{"compound": "Mg(NO3)2", "space_group": "Pa-3", "system": "(100) surface, ending in half a plane of Mg over O", "method": "r2SCAN", "surface energy σ [J/m2]": 0.48}
{"compound": "MgGa2O4", "space_group": "P4122", "system": "(001) surface, ending in half a plane of Ga over MgGaO4", "method": "r2SCAN", "surface energy σ [J/m2]": 1.38}
{"compound": "(100)-oriented BaAg3Al2 surface", "space_group": "Cmcm", "system": "terminated by half a layer of BaAg over AgAl", "method": "r2SCAN", "surface energy σ [J/m2]": 0.93}
{"compound": "(001)-oriented YRu2RhB2 surface", "space_group": "Cmmm", "system": "terminated by half a layer of YB2 over Ru2Rh", "method": "r2SCAN", "surface energy σ [J/m2]": 2.59}
{"compound": "Ce2NiGa10", "space_group": "I4/mmm", "system": "(101) surface, ending in Ga over Ga, Ga, Ga and Ce", "method": "r2SCAN", "surface energy σ [J/m2]": 0.97}
{"compound": "LaF3", "space_group": "P63cm", "system": "(10-10) surface, ending in F over LaF, F and LaF3", "method": "r2SCAN", "surface energy σ [J/m2]": 0.81}
{"compound": "(110)-oriented Rb3BiSe3 surface", "space_group": "P213", "system": "terminated by Se over Rb", "method": "r2SCAN+rVV10", "surface energy σ [J/m2]": 0.30}
{"compound": "(20-1)-oriented Ba3NiAu surface", "space_group": "C2/m", "system": "terminated by Ba over Ba, Ba and Ni", "method": "r2SCAN+rVV10", "surface energy σ [J/m2]": 0.30}
{"compound": "ScNi2", "space_group": "Fd-3m", "system": "(100) surface, ending in half a plane of Ni over Sc", "method": "r2SCAN", "surface energy σ [J/m2]": 2.12}
{"compound": "NiC2O4", "space_group": "P21/c", "system": "(010) surface, ending in 2 O over C", "method": "r2SCAN+U", "surface energy σ [J/m2]": 0.38}
{"compound": "(001)-oriented NP-LaPtSn surface", "system": "terminated by La over PtSn", "method": "r2SCAN", "surface energy σ [J/m2]": 1.19}
{"compound": "Ca2P2S6", "space_group": "P21/c", "system": "(010) surface, ending in half a plane of S over half a plane of S and CaP", "method": "r2SCAN", "surface energy σ [J/m2]": 0.34}